First-principles data

compound  space group  system  functional  remark  specific surface energy [J m⁻²]
tetragonal Pd-Ag-Al compound Pd2Ag2Al(110) surface  I4/mmm, no. 139  8.2 Å thick layer  HSEsol  doubtful: it includes the strain energy of another functional's geometry  1.4
rhombohedral AsClSr2(10-10) surface  R-3m, no. 166  7.7 Å thick layer  DFT (PBEsol)  -  0.8
orthorhombic Ga2STe2(100) surface  Imm2, no. 44  8.2 Å thick layer  HSEsol+SOC  doubtful: it includes the strain energy of another functional's geometry  0.4
rhombohedral GaIn3P2Sb2(11-20) surface  R3m, no. 160  10.8 Å thick layer  r2SCAN meta-GGA  -  0.5
monoclinic Ga2Al3P5 (gallium aluminum phosphide)  C2, no. 5  (100) surface plane, 17.3 Å thick layer  HSE06 hybrid DFT  -  1.6
trigonal MoO6RbTe(11-20) surface  P312, no. 149  8.0 Å thick layer  DFT (PBEsol)  -  0.3
ScPd2Sn  P63/mmc  (10-10) surface, 11.6 Å film  MS0  doubtful: it includes the strain energy of another functional's geometry  1.7
monoclinic As2BRb3(110) surface  C2/c, no. 15  13.0 Å thick layer  r²SCAN+D4+SOC  doubtful: it includes the strain energy of another functional's geometry  0.3
orthorhombic BaMgAl2Si (barium magnesium aluminum silicide)  Imm2, no. 44  (100) surface plane, 9.0 Å thick layer  HSE06 hybrid DFT  doubtful: it includes the strain energy of another functional's geometry  0.7
Ag4CuIn  P3m1  (11-20) surface, 4.4 Å film  MACE-MPA-0 (machine-learned potential)  -  0.7
CsAuSe2S  C2/c  (001) surface, 14.1 Å film  HSE06 hybrid DFT  -  0.1
tetragonal IS4Ti2Y(101) surface  P4/mmm, no. 123  4.1 Å thick layer  DFT (PBEsol)  -  0.3
hexagonal BiC2GaSc4(11-20) surface  P-6m2, no. 187  5.0 Å thick layer  PET-OMat-S (machine-learned potential)  -  1.3
monoclinic ScBiO4 (scandium bismuth oxide)  P2/c, no. 13  (001) surface plane, 5.3 Å thick layer  r2SCAN meta-GGA  -  1.3
tetragonal Ti-Cr compound Ti2Cr(101) surface  I4/mmm, no. 139  8.7 Å thick layer  HSE06 hybrid DFT  doubtful: it includes the strain energy of another functional's geometry  2.5
V4AuAsN2  P-6m2  (11-20) surface, 7.5 Å film  DFT (PBEsol)  -  2.0